- K5Te3 [I4/mcm, no. 140]: DFT (PBE) crystallographic density D_x 2.85 g cm⁻³, E_hull (compound itself excluded from the hull) 86 meV per atom, cohesive energy (E_coh) 2.35 eV/atom
- CoTeI [Pmmn]: PBEsol+DMFT at 600 K, paramagnetic DFT+DMFT mass enhancement factor 1.5, coefficient of the T-linear electronic heat capacity per formula unit in DMFT 3.9 mJ/(mol K²), maximum root-mean-square z component of the instantaneous local moment in DMFT 1.36 μ_B, maximum single-axis long-lived local moment of the paramagnetic phase from DMFT 0.2 μ_B, band gap of the paramagnetic state from DMFT 0.0 eV